Computed values

r2SCAN+rVV10 gives the reaction RuO4 → RuO3* + O* at a full inhibitor layer of 1-octanethiol (bound by OctSH → C8H17S* + ½ H2; 6.1 per nm²), less one molecule per cell, on bare copper(111) (1.48 nm² supercell) (remark: not checked against measurements) an adsorbed-product state energy with respect to the isolated reactants of -2.62 eV. transition-state theory on r2SCAN+rVV10 gives the reaction Hf(MeCp)2Me(OMe) → Hf(MeCp)2(OMe)* + Me* (Hf(MeCp)2Me(OMe) = methoxo(methyl)bis(methylcyclopentadienyl)hafnium) on Ru(0001), with a full layer of H in fcc hollows (1.01 nm² cell, gas at 10 Pa) (remark: this method missed its lab check on sticking probabilities; another reaction may be faster; crowded by its periodic images; from a constrained structure, not a true saddle; the product can fall back, so it assumes a further step that takes 1 s; with estimated vibrations) a log10 of the net rate per site in s⁻¹ at 150 °C, ignoring competing reactions of -13.0, a log10 of the net rate per site in s⁻¹ at 250 °C, ignoring competing reactions of -13.6, a log10 of the net rate per site in s⁻¹ at 350 °C, ignoring competing reactions of -13.9 and a log10 of the net rate per site in s⁻¹ at 450 °C, ignoring competing reactions of -14.1. transition-state theory on optB88-vdW//r2SCAN+rVV10 gives MoCl5 adsorbed on a full inhibitor layer of butanoic acid (bound by nPrCOOH → C4H7O2* + ½ H2; 5.6 per nm²) on bare TiN(100) (1.78 nm² cell, gas at 10 Pa) (remark: not checked against measurements; each molecule is taken to wait as the bound ion; the adsorbed precursor is ionized, so this holds only at about one per cell; with estimated vibrations) a log₁₀ of the equilibrium fractional surface coverage of the undissociated molecule at 400 °C, reactions excluded of -1.8. optB88-vdW//r2SCAN+rVV10 gives the reaction O-H* + Hf(MeCp)2Me(OMe) → O-Hf(MeCp)2(OMe)* + CH4 (Hf(MeCp)2Me(OMe) = methoxo(methyl)bis(methylcyclopentadienyl)hafnium) on hydroxylated SiO₂(101) in the α-cristobalite phase with 4.9 single (Q³) silanol sites per nm² (1.63 nm² supercell) (remark: not checked against measurements) a ΔE_rxn (separated reactants → separated products) of -2.60 eV. optB88-vdW//r2SCAN+rVV10 predicts that MoO2Cl2 adsorbed on aminated m-HfO₂(001) (3.8 μ-NH₂ and 3.8 μ-OH per nm²) (1.06 nm² supercell) (remark: not checked against measurements; the slab has a lower form) has an E_ads of the molecule (negative = bound) of -1.68 eV. optB88-vdW//r2SCAN+rVV10 gives the reaction CoCp2 → Co(C5H5)* + C5H5* (CoCp2 = bis(cyclopentadienyl)cobalt) at a full inhibitor layer of acetic acid (bound by AcOH → C2H3O2* + ½ H2; 6.8 per nm²) on bare cobalt(0001) (1.47 nm² supercell) (remark: not checked against measurements; a structure isn't fully relaxed; a surface atom is drawn up, over an unknown barrier; from a constrained structure, not a true saddle) an ETS relative to the separated reactants of 3.66 eV and a ΔETS, inhibited minus uninhibited surface, each at its best site of 4.50 eV. transition-state theory on rev-vdW-DF2//r2SCAN+rVV10 predicts that the reaction C5H14NSi* + H2 → SiMe3(NMe2) + H* at a full inhibitor layer of (dimethylamino)trimethylsilane (bound by SiMe3(NMe2) → SiC5H14N* + ½ H2; 2.0 per nm²) on bare tungsten(110) (10 Pa gas pressure, 1.48 nm² cell) (remark: r2SCAN+rVV10 missed its lab check on layers' densities and losses) has an Arrhenius activation energy for desorption of the gaseous product at 250 °C of 0.84 eV and a log10 of the first-order rate constant for desorption of the gaseous product in s⁻¹ at 250 °C of 10.8. r2SCAN+rVV10 predicts that SiCl4 adsorbed on Si₀.₅Ge₀.₅(100)-2×1 surface with one chlorine atom bonded to each end of every dimer (1.22 nm² supercell) (remark: one random arrangement of the alloy) has an adsorption-induced dipole moment per cell, positive if its positive end points away from the surface of -0.01 e Å, a ΔZPE for adsorption of 0.01 eV and a molar entropy of adsorption (harmonic) at 250 °C and 1 bar of -145 J/(mol K).